First-principles data

SevenNet-0 (machine-learned potential) gives a neutral lanthanum-on-yttrium antisite in LaYAl2O6 (lanthanum yttrium aluminum oxide) (R32) (40-site supercell, all Δμ = 0 relative to the elemental phases) a formation energy of -0.13 eV.
HSE06@PBE predicts that ilmenite magnesium metastannate has a computed smallest direct gap of 4.328 eV.
RPBE predicts that alpha-niobium hemicarbide (Pnma) has a DOS within ~0.4 eV of EF of 0.438 states/eV per atom.
PET-OMAD-S (machine-learned potential) gives the (11-20) surface plane of HfMoN2 (hafnium molybdenum nitride) (P-6m2) (film 5.5 angstroms in thickness) an E_surf of 1.26 J/m2.
LDA predicts that the (11-20) surface plane of MgSnSSe (R3m) (film 5.9 angstroms in thickness) has a VBM depth below vacuum of 5.10 eV.
r²SCAN predicts that a zinc atom occupying an aluminum lattice site in B2 IrAl (Pm-3m) (1 in every 16 substituted) has a ΔE_sub of 0.90 eV.
GGA-PBE predicts that the Li-Ni-Al compound LiNiAl2 (Fm-3m) has a DOS within ~0.4 eV of EF of 0.247 states/eV per atom.
GGA-PBEsol predicts that a neutral vacant aluminum site in CuAlTi2O6 (copper aluminum titanium oxide) (R3) (40-site supercell, all Δμ = 0 relative to the elemental phases) has a formation energy of 6.35 eV.
GGA-PBE predicts that the (11-20) surface plane of TaN (tantalum(III) nitride) (P-6m2) (film 4.4 angstroms in thickness) has an E_surf of 3.14 J/m2.
GGA-PBEsol gives Hf substituting for Ti in Ti2AuCuSi4 (P-4m2) (1 in 8) a DOS within ~0.4 eV of EF of 0.435 states/eV per atom.
r²SCAN gives Hf3As2S3 (P-62m) a DOS within ~0.4 eV of EF of 0.130 states/eV per atom.
revPBE+D3(BJ) predicts that Cd4SSe3 (Cm) has a computed Eg of 0.87 eV.
PBEsol+D3(BJ) gives RbNaLi2O2 (rubidium sodium lithium oxide) (Pmn2_1) (remark: doubtful: it includes the strain energy of another functional's geometry) an enthalpy of formation of -1.47 eV/atom.
AM05 gives an arsenic atom occupying a germanium lattice site (site 2 of 2) in GeSi5 (P3m1) (1 in every 6 substituted) a computed largest eigenvalue gap in the neighborhood of the Fermi level of 0.228 eV and a computed HOMO-LUMO gap of 0.000 eV.
PET-MAD-S 1.6 (machine-learned potential) predicts that In2SbAs (I-42d) (remark: doubtful: the cell and its end members may not have kept one structure) has a formation energy referenced to the I-4m2 phases of InSb and InAs of -9.731 meV atom⁻¹.
GGA-PBE predicts that the (010) surface plane of MnP-type palladium monosilicide (film 6.9 angstroms in thickness) has a DOS within ~0.2 eV of EF of 0.409 states/eV per atom.